{"formula": "gas-phase reaction BiH2(SiMe3) → BiH + SiHMe3", "xc": "PBE0-D3(BJ)", "remark": "not checked against measurements; spin-orbit coupling is treated only roughly", "reaction enthalpy at 298 K [kJ mol⁻¹]": 52.0, "reaction entropy change at 298 K, 1 bar [J/(mol K)]": 122}
{"formula": "neutral Te atom interacting with a neutral Tl atom in vacuum", "case": "energetically most favorable electronic state identified", "xc": "scalar-relativistic r2SCAN", "HOMO eigenvalue at an interatomic distance of 1.5 Å [eV]": -4.21, "HOMO eigenvalue at an interatomic distance of 1.6 Å [eV]": -4.51, "HOMO eigenvalue at an interatomic distance of 1.8 Å [eV]": -5.04, "HOMO eigenvalue at an interatomic distance of 2 Å [eV]": -5.49, "HOMO eigenvalue at an interatomic distance of 2.2 Å [eV]": -5.85, "HOMO eigenvalue at an interatomic distance of 2.4 Å [eV]": -5.67}